First-principles data

formula & space group & method & remark & result \\
\hline
NpO10Pa4 & R-3m & r²SCAN & - & number of electrons in occupied 6d states per Pa atom 1.4; occupied Pa 6d band center relative to the Fermi level -6.99 eV; number of electrons in occupied 5f states per Pa atom 1.7; occupied Pa 5f band center relative to the Fermi level -3.35 eV; number of electrons in occupied 6d states per Np atom 1.2; occupied Np 6d band center relative to the Fermi level -6.14 eV \\
In6Ni3Pr & Pmmn & r²SCAN & - & real part of the dielectric constant at a wavelength of 633 nm 1.5; imaginary part of the dielectric function at 633 nm 23 \\
RuTa6W5 & Immm & r²SCAN & metallic, and in good metals electrons carry most of the heat & Pugh's ductility index (B/G) 2.58; speed of sound (longitudinal) 4.77 km/s; transverse sound velocity 2.41 km/s; average sound velocity 2.70 km/s; θ_Debye 315 K; minimum lattice thermal conductivity 0.82 W/(m·K) \\
MnO6Sc2Ti & P2_1/c & r²SCAN+U shifted to the HSE06 gap & - & static index of refraction (electronic only) 2.22; ε_∞ 4.91; RI at 589 nm 2.32; Δn(λ → ∞) 0.114; birefringence at 589 nm 0.164; Abbe's number 13 \\
GaMnNiZn & F-43m & r²SCAN & - & spectral position of the reflectivity minimum 550 nm; dip reflectance 34 % \\
Cs(NH3)2Cl & C2/c & r²SCAN+rVV10 & - & valence-band hole effective mass at an angle of 7° to c 6.6 m_e; hole effective mass along the b axis 11 m_e; effective mass of holes at 7° to the bc-plane normal 14 m_e \\
CaGa2Pd4 & P4_2/mnm & r²SCAN & - & average Bader charge of Ca 1.43 e; average Bader charge of Pd -0.53 e; average Bader charge of Ga 0.33 e \\
LaAl2CmO6 & Imm2 & r²SCAN & - & E_form -3.54 eV per atom \\